formula; symmetry; case; functional; remark; principal ¹⁹F hyperfine value (smallest in size) [MHz]; principal ¹⁹F hyperfine value (middle in size) [MHz]; principal ¹⁹F hyperfine value (largest in size) [MHz]; core-polarization part of the isotropic ¹⁹F hyperfine coupling [MHz]
wurtzite GaN; P63mc; Mn on Ga's site next to interstitial F, charge -1, spin 2, about Cs symmetry, nucleus: F with 1 Mn at 1.82 Å and 2 Ga at 2.04 Å, part of the defect, 1.82 Å from the atom with the most spin; hybrid DFT (HSE06); in a test radical the isotropic part was over 25% off the all-electron value; 14.5; 15.0; -17.7; 4.38